With MS0, we obtain for Ba2CaSe2F2 (No. 115) a conduction-band effective mass of 0.88 m_0. Calculations on PbN3Cl (P21/m) with GGA-PBEsol yield an index of refraction n for 193 nm light of 1.605, an optical extinction coefficient at a wavelength of 193 nm of 1.736 and a static refractive index n(0) averaged over directions of 2.348. Calculations on hexagonal Laves phase Mn2Co3Ge (P63/mmc) (-1.5% biaxial strain in the (11-20) plane, other dimensions held) with r²SCAN yield a net magnetization of 2.10 Bohr magnetons per atom. Calculations on Mn3In2Si (Cmmm) with r²SCAN yield a V/N of 16.0 Å³/atom. With r²SCAN, we obtain for ordered In0.5Ga0.5As (No. 156) an E_f of -0.38 eV atom⁻¹. Calculations on InNbP2O8 (No. 12) (at 3 gigapascals) with r²SCAN yield a calculated minimum vertical band gap of 1.471 eV. With GGA-PBEsol, we obtain for TiFeN (No. 129) (parallel spin alignment) an a of 2.931 Å, a c-axis lattice parameter of 7.008 Å, a theoretical density of 6.494 g/cm^3 and a mean nearest-neighbour (NN) spacing of 1.976 Å. Calculations on CuBiTe (No. 15) with GGA-PBEsol (remark: without LO-TO splitting) yield a highest optical phonon frequency at Γ of 195 cm-1. With BEEF-vdW, we obtain for TaMo2Se2Te4 (P3m1) a V/N of 26.5 Å³/atom. With r²SCAN, we obtain for MoOs3 (No. 59) (biaxially strained by -0.75% in the (100) plane) a distance from Mo to its farthest first-shell neighbor of 2.749 Å and an out-of-plane strain normal to (100) of 0.440 %. Calculations on PdPtAuZn (I4/mmm) with r²SCAN yield an E_f of -0.36 eV atom⁻¹. Calculations on Cd3ZnS3Te (No. 156) (at 4 gigapascals) with HSE yield a V/N of 24.6 Å³/atom. With SCAN, we obtain for K4BeAsP (No. 160) a conduction-band effective mass of 0.30 m_0. With GGA-PBEsol, we obtain for Sr2HfSnO6 (No. 123) a V/N of 13.6 Å³/atom. With HSE, we obtain for Mg2ZrTiO6 (No. 146) (biaxially strained by -1.2% in the (11-20) plane) a calculated minimum vertical band gap of 5.282 eV. Calculations on Pd5PbGe (No. 123) with r²SCAN yield a mean density of states in a window of roughly ±0.2 eV centred on EF of 0.147 states/eV per atom, a G_Hill of 53.32 GPa, a polycrystalline Young's modulus (Hill) of 143.0 GPa, a C11 of 204.3 GPa, a C12 of 140.4 GPa and a C13 of 112.6 GPa.